compound & symmetry & theory & E_form [eV per atom] \\
\hline
HgCr4Se8 & F-43m, No. 216 & r2SCAN & -0.7 \\
Na4OsN3 & Cc, No. 9 & r2SCAN & -0.2 \\
La3SnN2 & Pmmn, No. 59 & r²SCAN+rVV10 & -1.3 \\
NaPaAs2 & R-3m, No. 166 & r²SCAN+rVV10 & -0.9 \\
TiZnInGa & Pmmm, No. 47 & r2SCAN & -0.3 \\
SrRhCuAs2 & I-4m2 & r2SCAN & -0.7 \\
BaAl2Te4 & P4/nbm, No. 125 & r²SCAN+rVV10 & -1.1 \\
SrEuAmNbO6 & P-1, No. 2 & r2SCAN & -3.2 \\
MoSnSb & Fddd & r2SCAN & 0.1 \\
FrMnAs & P4/nmm, No. 129 & r²SCAN+rVV10 & -0.6 \\
TaNb2Si6 & C222, No. 21 & r2SCAN & -0.5 \\
Mg2Zn3Sn & P63/mmc, No. 194 & r2SCAN & -0.1 \\
MgSn2F6 & P21/c, No. 14 & r2SCAN & -2.9 \\
SrAg2MnS4 & I-42m, No. 121 & r2SCAN & -0.9 \\
CaAs4 & P41212, No. 92 & r²SCAN+rVV10 & -0.5 \\
Y3FeZn & C2/m & r2SCAN & -0.1 \\